DFT (r2SCAN) run on lanthanum platinum antimonide LaPtSb (F-43m) finished: magnetic moment per atom = 0.00 μB/atom
DFT-PBEsol run on orthorhombic perovskite ScAlO3 finished: magnetic moment per atom = 0.00 μB/atom
hybrid DFT (HSE06) run on K4Ca(CN2)3 (Im-3m) finished: magnetic moment per atom = 0.00 μB/atom
DFT (r2SCAN) run on lanthanum gold telluride LaAuTe (Pnma) finished: magnetic moment per atom = 0.00 μB/atom
r2SCAN+rVV10 run on Na2ZrI6 (R-3) finished: magnetic moment per atom = 0.00 μB/atom
r2SCAN+U run on FeIn(BO3)2 (R-3) finished: magnetic moment per atom = 0.00 μB/atom
r2SCAN+rVV10 run on magnesium indium niobium oxide Mg2InNbO6 (P-1) finished: magnetic moment per atom = 0.00 μB/atom
DFT-PBE run on niobium boride Nb3B2 (P4/mbm) finished: magnetic moment per atom = 0.00 μB/atom